First-principles data

## H-Si(100) surface (2×1, 1 H on each dimer atom), etch step (*Si)2(*SiH)SiH + NF2(g) → (*Si)2(*SiH)Si• + NHF2(g) (NF2• taking H), 1.18 nm² cell
HSE06-D3(BJ)//r2SCAN+rVV10 with a CCSD(T) cluster correction results
remark: this method missed its lab check on barriers; semilocal DFT tends to lower or remove radicals' barriers
activation barrier (from the adsorbed state): 0.70 eV
transition-state energy (relative to the separated reactants): 0.60 eV
reverse barrier (from the adsorbed products): 0.61 eV
overall barrier (largest rise from any state to a later one, desorption included): 0.70 eV